Formula	Space group	Case	Theory	Result
KCaBr3	Cmcm	(001) plane strained biaxially by -2.25%	r²SCAN	lowest Γ-point phonon frequency excluding acoustic modes (imaginary reported as negative) 42.97 cm⁻¹
CsRb3AuI2Cl	Pm	-	SevenNet-l3i5+D3(BJ) (machine-learned potential)	B_0 13 GPa